DFT results

Q: What does r2SCAN+rVV10 give for Pca2₁ ZrO₂ ((111) thin film under +2% epitaxial strain, equal biaxial, single-domain, Cartesian 1 along the longest lattice vector, 3 along +P with fluorite as the zero of polarization)?
A: The clamped-ion e33 is 0.65 C/m², the ionic contribution to the piezoelectric coefficient e33 is -2.27 C/m² and the clamped-ion elastic stiffness constant c33 is 410 GPa.